Simulation summary

Q: What does DFT-LDA give for the Cr3C2(0001) surface in R-3c (4.5 Å thick film)?
A: The D(E) averaged from about 0.2 eV below to about 0.2 eV above E_F is 1.072 states/eV per atom, the DOS spin polarization near E_F is -8.11 % and the maximum local spin moment is 0.390 μB.

Task: estimate the HISS result for the inverse Heusler Fe2CoSi(110) surface (5.9 Å thick film).
Answer: D(E) averaged from about 0.2 eV below to about 0.2 eV above E_F 0.234 states/eV per atom, DOS spin polarization near E_F 36.75 % and maximum local spin moment 3.248 μB

Q: What does GGA-PBEsol give for the (11-20) surface of DyCuSi in P63/mmc (4.1 Å film)?
A: The D(E) averaged from about 0.2 eV below to about 0.2 eV above E_F is 2.804 states/eV per atom, the DOS spin polarization near E_F is -83.76 % and the maximum local spin moment is 4.683 μB.

Task: estimate the GGA-PBEsol result for the Ca2FeN2(001) surface in C2/m (11.2 Å thick film) (remark: not the ground state).
Answer: D(E) averaged from about 0.2 eV below to about 0.2 eV above E_F 0.294 states/eV per atom, DOS spin polarization near E_F -2.13 % and maximum local spin moment 1.599 μB

Task: estimate the r²SCAN result for the RhNiP(100) surface in P4/nmm (5.2 Å thick film).
Answer: D(E) averaged from about 0.2 eV below to about 0.2 eV above E_F 0.503 states/eV per atom

Task: estimate the r²SCAN result for the La2SbSe(11-20) surface in R-3m (4.4 Å thick film) (remark: doubtful).
Answer: D(E) averaged from about 0.2 eV below to about 0.2 eV above E_F 0.704 states/eV per atom

Task: estimate the r²SCAN result for CoPd2 in Immm.
Answer: D(E) averaged from about 0.2 eV below to about 0.2 eV above E_F 0.626 states/eV per atom, mean magnitude of the group velocity on the Fermi surface 4.818 10⁵ m/s, DOS spin polarization near E_F -60.54 %, VRH shear modulus G 59.25 GPa, Hill-averaged Young's modulus 159.7 GPa and maximum local spin moment 2.247 μB

Task: estimate the GGA-PBEsol result for the SrPtAl2Si(100) surface in I4mm (10.5 Å thick film) (remark: doubtful).
Answer: D(E) averaged from about 0.2 eV below to about 0.2 eV above E_F 0.397 states/eV per atom

Q: What does r²SCAN+D3(BJ) give for the VMoRu(100) surface in P4/nmm (7.5 Å thick film)?
A: The D(E) averaged from about 0.2 eV below to about 0.2 eV above E_F is 0.898 states/eV per atom.

Q: What does r²SCAN give for the (110) surface of Ba8Pt3Pd2 in C2/m (15.3 Å film)?
A: The D(E) averaged from about 0.2 eV below to about 0.2 eV above E_F is 0.519 states/eV per atom.

Task: estimate the r²SCAN result for AgCuZn2 in R-3m.
Answer: D(E) averaged from about 0.2 eV below to about 0.2 eV above E_F 0.255 states/eV per atom and mean magnitude of the group velocity on the Fermi surface 11.73 10⁵ m/s

Task: estimate the GGA-PBEsol result for D03 V3Al.
Answer: D(E) averaged from about 0.2 eV below to about 0.2 eV above E_F 0.925 states/eV per atom and mean magnitude of the group velocity on the Fermi surface 1.459 10⁵ m/s

Q: What does HISS give for the Mo2C(11-20) surface in R-3m (5.9 Å thick film)?
A: The D(E) averaged from about 0.2 eV below to about 0.2 eV above E_F is 0.415 states/eV per atom.

Task: estimate the N12 result for HfZrAsP in R3m.
Answer: D(E) averaged from about 0.2 eV below to about 0.2 eV above E_F 0.137 states/eV per atom

Q: What does OFR2 give for NbSiSe in P4/nmm?
A: The D(E) averaged from about 0.2 eV below to about 0.2 eV above E_F is 0.417 states/eV per atom.

Q: What does GGA-PBEsol give for the SrAu2Ga(11-20) surface in P6_3/mmc (11.3 Å thick film) (remark: doubtful)?
A: The D(E) averaged from about 0.2 eV below to about 0.2 eV above E_F is 0.586 states/eV per atom.

Task: estimate the HSE result for the AgCu6(110) surface in Immm (10.5 Å thick film).
Answer: D(E) averaged from about 0.2 eV below to about 0.2 eV above E_F 0.257 states/eV per atom

Task: estimate the r²SCAN result for a (10-10)-oriented film of Ti2NiAl3 (with a thickness of about 9 Å, orientation given in the ordered crystal's own axes).
Answer: D(E) averaged from about 0.2 eV below to about 0.2 eV above E_F 0.567 states/eV per atom, DOS spin polarization near E_F -15.04 % and maximum local spin moment 1.042 μB

Task: estimate the vdW-DF-C09 result for the W4Mo4Cr(010) surface in Fmmm (18.7 Å thick film).
Answer: D(E) averaged from about 0.2 eV below to about 0.2 eV above E_F 0.695 states/eV per atom

Q: What does HSE give for the (110) surface of LaYAgZn in P4mm (10.2 Å film)?
A: The D(E) averaged from about 0.2 eV below to about 0.2 eV above E_F is 0.741 states/eV per atom.

Q: What does DFT-LDA give for the AgSnBi(100) surface in I4mm (6.7 Å thick film) (remark: doubtful)?
A: The D(E) averaged from about 0.2 eV below to about 0.2 eV above E_F is 0.476 states/eV per atom.

Q: What does HSE give for the Ti2CuAl3(10-10) surface in P6_3/mmc (4.4 Å thick film)?
A: The D(E) averaged from about 0.2 eV below to about 0.2 eV above E_F is 0.499 states/eV per atom, the DOS spin polarization near E_F is -9.29 % and the maximum local spin moment is 0.982 μB.

Q: What does HSE give for the Zr2ZnN(11-20) surface in R-3m (8.1 Å thick film)?
A: The D(E) averaged from about 0.2 eV below to about 0.2 eV above E_F is 0.433 states/eV per atom.

Q: What does DFT-LDA give for a (0001)-oriented film of CrAl3 (t ≈ 9 Å, outermost Al atoms replaced with In)?
A: The D(E) averaged from about 0.2 eV below to about 0.2 eV above E_F is 0.569 states/eV per atom, the DOS spin polarization near E_F is -6.30 % and the maximum local spin moment is 2.093 μB.

Q: What does HSE give for the Pt5PdCu6(001) surface in P2/m (19.5 Å thick film)?
A: The D(E) averaged from about 0.2 eV below to about 0.2 eV above E_F is 0.384 states/eV per atom.

Q: What does GGA-PBEsol give for the CaPtAs(11-20) surface in P-6m2 (4.2 Å thick film)?
A: The D(E) averaged from about 0.2 eV below to about 0.2 eV above E_F is 0.503 states/eV per atom.

Task: estimate the mBEEF result for the Ca2NiCu(11-20) surface in R3m (6.1 Å thick film).
Answer: D(E) averaged from about 0.2 eV below to about 0.2 eV above E_F 0.700 states/eV per atom

Task: estimate the r²SCAN result for the Ca6IrAg5(100) surface in Cmmm (7.6 Å thick film) (remark: doubtful).
Answer: D(E) averaged from about 0.2 eV below to about 0.2 eV above E_F 0.448 states/eV per atom

Q: What does r²SCAN give for the (10-10) surface of Y6AlSb2 in P-62m (7.1 Å film)?
A: The D(E) averaged from about 0.2 eV below to about 0.2 eV above E_F is 1.158 states/eV per atom.

Task: estimate the GGA-PBEsol result for the (010) surface of Ru3CuAl6 in Amm2 (4.3 Å film) (remark: doubtful).
Answer: D(E) averaged from about 0.2 eV below to about 0.2 eV above E_F 0.563 states/eV per atom

Task: estimate the r²SCAN result for the (101) surface of BaRuP in P4/nmm (14.9 Å film).
Answer: D(E) averaged from about 0.2 eV below to about 0.2 eV above E_F 0.609 states/eV per atom

Task: estimate the rev-vdW-DF2 result for the BaMgAg(001) surface in Pnma (9.0 Å thick film) (remark: doubtful).
Answer: D(E) averaged from about 0.2 eV below to about 0.2 eV above E_F 0.737 states/eV per atom